Calculated properties

AlGaH6 in Imma; AM05; volume 12.3 Å³/atom
SnPbSi₂CGe₃ in Pm, #6; PBEsol; volume 22.0 Å³/atom